Simulation summary

Cu(iPr-amd) + OH → Cu(CH$_{3}$CH(CH$_{2}$)NC(CH$_{3}$)NCH(CH$_{3}$)CH$_{3}$) + H$_{2}$O (gas-phase abstraction), iPr-amd: N,N'-diisopropylacetamidinate
functional: transition-state theory with Eckart tunneling on ωB97M-V//ωB97X-D3(BJ)
remark: not checked against measurements; in ωB97M-V at 300 °C it's limited by collisions, so only an upper bound; overstated, as the saddle lies below the reactants; the pair may be trapped as a complex
high-pressure-limit log₁₀(reaction efficiency per collision) at 400 °C: 0.0

oxidative addition reaction PtCl2(CO) + H2S → PtH(SH)Cl2(CO) in the gas phase
functional: transition-state theory with Eckart tunneling on ωB97M-V//ωB97X-D3(BJ)
remark: this method missed its lab check on rates; overstated, as the saddle lies below the reactants; may be far slower at low pressure; the pair may be trapped as a complex
high-pressure-limit log₁₀(reaction efficiency per collision) at 100 °C: -2.1
high-pressure-limit log₁₀(reaction efficiency per collision) at 200 °C: -2.6
high-pressure-limit log₁₀(reaction efficiency per collision) at 300 °C: -2.8
high-pressure-limit log₁₀(reaction efficiency per collision) at 400 °C: -3.0

gas-phase addition of H$_{2}$S to rhodium mono(acetylacetonate) affording RhH(acac)(SH), acac: acetylacetonate
functional: transition-state theory with Eckart tunneling on ωB97M-V//ωB97X-D3(BJ)
remark: this method missed its lab check on rates; in ωB97M-V at 300 °C it's limited by collisions, so only an upper bound; a ground state's spin is unsure; needs a change of spin, so may be far slower; overstated, as the saddle lies below the reactants; may be far slower at low pressure
log10 P$_{rxn}$ (per collision, singlet channel, T = 100 °C, high-pressure limit): 0.0
log10 P$_{rxn}$ (per collision, singlet channel, T = 200 °C, high-pressure limit): 0.0
log10 P$_{rxn}$ (per collision, singlet channel, T = 300 °C, high-pressure limit): 0.0
log10 P$_{rxn}$ (per collision, singlet channel, T = 400 °C, high-pressure limit): 0.0

bimolecular gas-phase exchange TaHBr$_{4}$ + SiH$_{4}$ → TaH$_{2}$Br$_{3}$ + SiH$_{3}$Br
functional: transition-state theory with Eckart tunneling on ωB97M-V//ωB97X-D3(BJ)
remark: not checked against measurements
high-pressure-limit log₁₀(reaction efficiency per collision) at 100 °C: -16.0
high-pressure-limit log₁₀(reaction efficiency per collision) at 200 °C: -13.6
high-pressure-limit log₁₀(reaction efficiency per collision) at 300 °C: -12.0
high-pressure-limit log₁₀(reaction efficiency per collision) at 400 °C: -10.8